{"formula": "Ca2MnFeO5", "sg": "Pnma", "xc": "r2SCAN+U", "crystal density [g/cc]": 4.07, "decomposition energy ΔEd (compound minus competing phases) [meV per atom]": 6}
{"formula": "hexagonal Li3Ca2Ni3N3", "sg": "P-62m", "xc": "r2SCAN", "remark": "the magnetic order is undecided", "magnetic moment [μB per atom]": 0.14}